{"formula": "VTaO5", "sg": "P21/c", "case": "Ta vacancy, 4e position (0.44, 0.75, 0.8), grown under conditions most conducive to this defect", "xc": "r²SCAN with HSE06 band edges", "remark": "further charges may be stable", "formation energy with the Fermi level at midgap [eV]": 7.34}
{"formula": "Mg2SnS4", "sg": "Pnma", "case": "Mg vacancy, site 4c at 0.23 0.25 0.5, in the growth that favours it most", "xc": "r²SCAN with HSE06 band edges", "remark": "further charges may be stable", "formation energy with the Fermi level at midgap [eV]": 1.60}
{"formula": "Nb2S9", "sg": "P-1", "case": "(1-10) surface, ending in S over S and 2 S, from the bulk band edges", "xc": "r²SCAN+rVV10", "ionization potential (IP) [eV]": 5.14}
{"formula": "GaAgSiS4", "sg": "I-4", "case": "Ag antisite on the Ga site", "xc": "HSE06 hybrid DFT", "(+1/0) CTL above the VBM [eV]": 0.21, "(+1/0) CTL below the CBM [eV]": 3.34, "(0/-1) CTL above the VBM [eV]": 0.80, "(0/-1) CTL below the CBM [eV]": 2.76, "(-1/-2) CTL above the VBM [eV]": 1.46, "(-1/-2) CTL below the CBM [eV]": 2.10}